Computed values

r2SCAN meta-GGA run on Sr3ZnAl4 [Pmmn, No. 59], (010) slab finished: surface energy γ = 0.7 J m-2
r2SCAN+rVV10 run on Tm2Hg [Pnma, No. 62], (013) slab finished: surface energy γ = 1.5 J m-2